Calculated properties

hexagonal BN, interstitial H next to interstitial H (H$_\text{i}$–H$_\text{i}$), at the measured lattice, charge +1, spin 1/2, about Cs symmetry, nucleus: N with 1 H at 1.03 Å and 3 B at 1.52 to 1.56 Å, 2.28 Å from the atom with the most spin / r2SCAN on HSE06 geometries (remark: this charge is never the stable one; in a test radical the isotropic part was over 25% off the all-electron value) / isotropic ¹⁴N hyperfine coupling a: 18.5 MHz / axial ¹⁴N hyperfine coupling b (A∥ = a + 2b): 1.52 MHz
β-Si$_3$N$_4$, C replacing Si next to C replacing Si (C$_\text{Si}$–C$_\text{Si}$), charge +1, spin 1/2, about Cs symmetry, nucleus: N with 1 C at 1.53 Å and 2 Si at 1.76 to 1.77 Å, 2.41 Å from the atom with the most spin, mean of 2 alike / r2SCAN on HSE06 geometries (remark: in a test radical the isotropic part was over 25% off the all-electron value) / isotropic ¹⁴N hyperfine coupling a: 10.7 MHz / axial ¹⁴N hyperfine coupling b (A∥ = a + 2b): 2.41 MHz
GaN, Cr replacing Ga (Cr$_\text{Ga}$), charge +1, spin 1, about C3v symmetry, nucleus: N with 4 Ga at 1.94 to 1.95 Å, 3.75 Å from the atom with the most spin, mean of 6 alike / r2SCAN on HSE06 geometries (remark: in a test radical the isotropic part was over 25% off the all-electron value) / isotropic ¹⁴N hyperfine coupling a: 0.56 MHz / axial ¹⁴N hyperfine coupling b (A∥ = a + 2b): 0.12 MHz
Si$_2$N$_2$O in Cmc2$_1$, Si vacancy next to interstitial H (V$_\text{Si}$–H$_\text{i}$), charge -2, spin 1/2, about C1 symmetry, nucleus: N with 2 Si at 1.69 to 1.70 Å, with the most spin / HSE06 / isotropic ¹⁴N hyperfine coupling a: 40.1 MHz / axial ¹⁴N hyperfine coupling b (A∥ = a + 2b): 36.9 MHz / quadrupole coupling eQVzz/h of ¹⁴N: 5.13 MHz / field-gradient asymmetry η: 0.64 / net spin on the atom (in its Voronoi cell): 0.787 electrons / net s spin on the atom (in its PAW sphere): 0.024 electrons
AlN, As replacing N (As$_\text{N}$), charge +2, spin 1, about Cs symmetry, nucleus: N with 4 Al at 1.85 to 1.91 Å, 3.13 Å from the atom with the most spin, mean of 2 alike / PBEsol on HSE06 geometries / isotropic ¹⁴N hyperfine coupling a: 2.95 MHz / axial ¹⁴N hyperfine coupling b (A∥ = a + 2b): 2.67 MHz / quadrupole coupling eQVzz/h of ¹⁴N: -0.43 MHz / net spin on the atom (in its Voronoi cell): 0.101 electrons
alpha-quartz SiO$_2$ in P3$_2$21, N replacing O next to interstitial H (N$_\text{O}$–H$_\text{i}$), charge -1, spin 1/2, about C1 symmetry, nucleus: N with 1 H at 1.08 Å and 2 Si at 1.67 Å, part of the defect, 1.08 Å from the atom with the most spin / PBEsol on HSE06 geometries (remark: this charge is never the stable one) / isotropic ¹⁴N hyperfine coupling a: 59.6 MHz / axial ¹⁴N hyperfine coupling b (A∥ = a + 2b): 2.97 MHz / quadrupole coupling eQVzz/h of ¹⁴N: -2.74 MHz / net spin on the atom (in its Voronoi cell): 0.070 electrons
wurtzite ZnO in P63mc, N on O's site next to a vacancy of Zn, charge +1, spin 1, about C1 symmetry, nucleus: N with 1 O at 1.24 Å and 3 Zn at 2.14 to 2.19 Å, part of the defect and with the most spin / DD-PBE0 on HSE06 geometries / isotropic ¹⁴N hyperfine coupling a: 10.9 MHz / axial ¹⁴N hyperfine coupling b (A∥ = a + 2b): -12.0 MHz / quadrupole coupling eQVzz/h of ¹⁴N: 1.88 MHz / net spin on the atom (in its Voronoi cell): 0.862 electrons
diamond (C), substitutional N impurity (N$_\text{C}$), charge 0, spin 1/2, about C3v symmetry, nucleus: N with 3 C at 1.47 Å, part of the defect, 2.04 Å from the atom with the most spin / DD-PBE0 on HSE06 geometries / isotropic ¹⁴N hyperfine coupling a: 80.0 MHz / axial ¹⁴N hyperfine coupling b (A∥ = a + 2b): 10.7 MHz / quadrupole coupling eQVzz/h of ¹⁴N: -5.64 MHz / net spin on the atom (in its Voronoi cell): 0.182 electrons